First-principles data

* B2 Co1 Cr2 (101) surface (space group #127), film thickness 6.5 Å: HISS (remark: doubtful: it includes the strain energy of another functional's geometry) surface energy 2.88 J/m^2